{"formula": "YLiSe₂", "sg": "R3̄m, No. 166", "xc": "HSE06", "calculated direct gap E_g^dir [eV]": 3.64, "density ρ [g/cm^3]": 4.58, "energy above the convex hull of competing phases [meV/atom]": -42}
{"formula": "hafnium tetrafluoride", "sg": "P4/nbm, No. 125", "xc": "r2SCAN+rVV10", "calculated direct gap E_g^dir [eV]": 6.90}
{"formula": "iron silicon sulfide", "sg": "Fd3̄m, No. 227", "xc": "r²SCAN", "calculated direct gap E_g^dir [eV]": 0.38, "lab value": "Fe2SiS4 (Pnma): band gap 1.54 eV (direct)"}
{"formula": "CrVO4-type titanium(III) phosphate", "xc": "HSE06", "calculated direct gap E_g^dir [eV]": 3.32, "density ρ [g/cm^3]": 3.50}
{"formula": "InAgF₄", "sg": "I4̄m2, No. 119", "xc": "HSE06", "calculated direct gap E_g^dir [eV]": 3.49}
{"formula": "Fe₂LiNaF₆", "sg": "Pc, No. 7", "xc": "HSE06", "calculated direct gap E_g^dir [eV]": 3.67}
{"formula": "La₂SrF₈", "sg": "P4/mmm, No. 123", "xc": "r2SCANh", "calculated direct gap E_g^dir [eV]": 8.60, "density ρ [g/cm^3]": 4.44, "energy above the convex hull of competing phases [meV/atom]": 103}
{"formula": "B₂O₂NH", "sg": "Cc, No. 9", "xc": "HSE06", "calculated direct gap E_g^dir [eV]": 6.78, "density ρ [g/cm^3]": 1.73, "energy above the convex hull of competing phases [meV/atom]": 44}
{"formula": "AgLi₂As", "sg": "Cmcm, No. 63", "xc": "HSE06", "calculated direct gap E_g^dir [eV]": 0.65}
{"formula": "Ag2AlBS4", "sg": "I-4", "xc": "HSE06", "calculated direct gap E_g^dir [eV]": 3.41}
{"formula": "TaKCs₂S₄", "sg": "P2₁3, No. 198", "xc": "HSE06", "calculated direct gap E_g^dir [eV]": 4.01, "density ρ [g/cm^3]": 3.57, "energy above the convex hull of competing phases [meV/atom]": 34}
{"formula": "cubic lead fluoride", "xc": "HSE06", "calculated direct gap E_g^dir [eV]": 5.87, "density ρ [g/cm^3]": 7.72, "lab value": "band gap 5.0 eV (cubic), density 7658 kg/m³, or 7.658 g/cm³ (cubic, fluorite type (C1))"}
{"formula": "CaTl₄O₃", "sg": "R3m, No. 160", "xc": "HSE06", "calculated direct gap E_g^dir [eV]": 2.10}
{"formula": "PdCoK₂F₆", "sg": "Fm3̄m, No. 225", "xc": "r2SCAN+U", "calculated direct gap E_g^dir [eV]": 2.38}
{"formula": "AlMgSiN₃", "sg": "Cc, No. 9", "xc": "HSE06", "calculated direct gap E_g^dir [eV]": 5.80}
{"formula": "Sr2InBSe5", "sg": "Pmc21", "xc": "HSE06", "calculated direct gap E_g^dir [eV]": 2.41}